the gas-phase dissociation Si2H6 → SiH3 + SiH3; CCSD(T)//ωB97X-D3(BJ) (remark: not checked against measurements); bond dissociation energy at 0 K: 3.23 eV
amorphous TiO2, one H2O molecule, at one cell's lowest site, centred 2.32 Å from the nearest atom of the undisturbed glass, closest contact H to O 1.95 Å; rev-vdW-DF2 on r2SCAN+rVV10 geometries (remark: not checked against measurements; a learned potential made the glass; for the intact gas, which may also react with the glass); solution energy (from the free gas, negative if bound): -0.81 eV